DFT results

triclinic LiNiSO4F (P-1, triclinic) | r²SCAN | maximum local spin moment: 1.731 Bohr magnetons